orthorhombic intermetallic MgPd5 (Cmmm, orthorhombic), 1.5 GPa by EAM (force field) (remark: without LO-TO splitting) → highest-frequency Γ mode without LO–TO splitting 353 1/cm
trigonal intermetallic BaMgAu2Al2 (P-3m1, trigonal) by r²SCAN → lattice parameter a 4.495 Å, lattice constant c 7.950 Å, density 7.276 g/cc, average nearest-neighbour interatomic distance 2.829 Å
rhombohedral rubidium lanthanum thallium iodide (RbLaTl2I6) (R3, rhombohedral) by optB88-vdW (remark: doubtful: it includes the strain energy of another functional's geometry) → formation energy from the elements -1.48 eV per atom
cubic intermetallic TiNb (Fd-3m, cubic) by BEEF-vdW → atomic volume 17.7 Å^3/atom